First-principles data

binary-encounter-Bethe (BEB) theory on G0W0 levels//ωB97X-D3(BJ) run on gaseous BCl3(OMe2), name: trichloro(dimethyl ether)boron (remark: not checked against measurements) finished: total cross section for ionization by electron impact at 12 eV = 0.474 Å², total cross section for ionization by electron impact at 15 eV = 2.71 Å², total cross section for ionization by electron impact at 20 eV = 7.15 Å², total cross section for ionization by electron impact at 30 eV = 13.6 Å², total cross section for ionization by electron impact at 50 eV = 18.9 Å², total cross section for ionization by electron impact at 70 eV = 19.9 Å²
binary-encounter-Bethe (BEB) theory on G0W0 levels//ωB97X-D3(BJ) run on gaseous InCl3(AsH3), name: (arsine)trichloroindium (remark: not checked against measurements) finished: total cross section for ionization by electron impact at 12 eV = 0.443 Å², total cross section for ionization by electron impact at 15 eV = 3.15 Å², total cross section for ionization by electron impact at 20 eV = 7.96 Å², total cross section for ionization by electron impact at 30 eV = 14.0 Å², total cross section for ionization by electron impact at 50 eV = 18.6 Å², total cross section for ionization by electron impact at 70 eV = 19.3 Å²